Simulation summary

With PBEsol, we obtain for trigonal Zr6Ba2N9 (P-31m, No. 162) a net moment of 0.00 μB/atom.

With r2SCAN+rVV10, we obtain for monoclinic ScPb5KO12 (C2/m, No. 12) a net moment of 0.00 μB/atom.

Calculations on hexagonal Mo3MgN4 (P6_3mc, No. 186) with PBEsol yield a net moment of 0.00 μB/atom.

Calculations on Y3CuSnS7 (P63) with r2SCAN yield a net moment of 0.00 μB/atom.

Calculations on K2InGaS4 (C2/c) with r2SCAN yield a net moment of 0.00 μB/atom.

With r2SCAN, we obtain for Na2LaNiAl21O35 (P-1) a net moment of 0.00 μB/atom.

With r2SCAN, we obtain for Hf4Co7Si4 (P-43m) a net moment of 0.38 μB/atom.

Calculations on cubic Os4Mn3Si (Im-3m, No. 229) with r2SCAN yield a net moment of 1.13 μB/atom.

Calculations on orthorhombic Nb3N (Pnma, No. 62) with r2SCAN yield a net moment of 0.00 μB/atom.

With r2SCAN+rVV10, we obtain for KBa3Cu3P3 (R3m) a net moment of 0.00 μB/atom.

Calculations on tetragonal InNb8Na (P4mm, No. 99) with r2SCAN+rVV10 yield a net moment of 0.00 μB/atom.

With PBEsol, we obtain for tetragonal BiBa2 (I4/mmm, No. 139) a net moment of 0.00 μB/atom.

Calculations on triclinic Ni7CuLa16O32 (P-1, No. 2) with r2SCAN+U (remark: the magnetic order is undecided) yield a net moment of 0.02 μB/atom.

Calculations on ScCrO3 (R-3) with HSE06 yield a net moment of 0.00 μB/atom.

With r2SCAN, we obtain for tetragonal Au2HfNa (P4/nmm, No. 129) a net moment of 0.00 μB/atom.

With r2SCAN, we obtain for monoclinic La2C3N6 (C2/m, No. 12) a net moment of 0.00 μB/atom.

Calculations on tetragonal MnCaSi (P4/nmm, No. 129) with r2SCAN+rVV10 yield a net moment of 0.00 μB/atom.

With r2SCAN+D4, we obtain for diaspore (aluminium oxyhydroxide) a net moment of 0.00 μB/atom.

With r2SCAN, we obtain for C14 Laves phase Cu3Mg2Si a net moment of 0.00 μB/atom.

With r2SCAN, we obtain for orthorhombic CaLiNaI4 (Pnma, No. 62) a net moment of 0.00 μB/atom.

Calculations on trigonal MgSc3B4H (P3m1, No. 156) with r2SCAN (remark: the magnetic order is undecided) yield a net moment of 0.00 μB/atom.

Calculations on orthorhombic Sn12PtGe11O48 (Cmmm, No. 65) with B3LYP yield a net moment of 0.00 μB/atom.

With r2SCAN+rVV10, we obtain for cubic ordered CdTe0.25Se0.75 (P-43m, No. 215) a net moment of 0.00 μB/atom.

With r2SCAN+rVV10, we obtain for CrVO4-type InPO4 (Cmcm) a net moment of 0.00 μB/atom.

Calculations on monoclinic BeCsSiH5 (P2_1/c, No. 14) with r2SCAN yield a net moment of 0.00 μB/atom.

Calculations on orthorhombic Sn12Mg5GeO30 (Amm2, No. 38) with HSE06 yield a net moment of 0.00 μB/atom.

Calculations on orthorhombic Pt2SbTe (Pmmn, No. 59) with r2SCAN yield a net moment of 0.00 μB/atom.

With r2SCAN+rVV10, we obtain for Ba4Zn5As4O3 (Pmna) a net moment of 0.00 μB/atom.

Calculations on rhombohedral WZr15O9N16 (R3, No. 146) with r2SCAN yield a net moment of 0.00 μB/atom.

With r2SCAN+rVV10, we obtain for monoclinic BiPb2Te4 (C2/m, No. 12) a net moment of 0.00 μB/atom.

Calculations on La2Co9Si (Immm) with r2SCAN yield a net moment of 1.18 μB/atom.

With r2SCAN, we obtain for monoclinic VGd4O4Se3 (P2/m, No. 10) a net moment of 0.00 μB/atom.